DFT results

- OH-terminated α-cristobalite SiO2(101) bearing 4.9 single Si–OH groups per square nanometer, surface O atom (bonded to Si, and to Zr of the adsorbate; 0.3 Å below the adsorbate-free surface's top heavy atom) beside the adsorbed product of the step O-Zr(NMe2)3* → O-ZrH(NMe2)2* + MeN=CH2 (earlier: Zr(NMe2)4 binds at O-H and loses NMe2 as HNMe2), θ = 0.61 nm⁻²: r2SCAN+rVV10 (remark: the product may have lower forms) d_O-Si 1.59 angstrom, O–Zr(ads) bond length 1.99 angstrom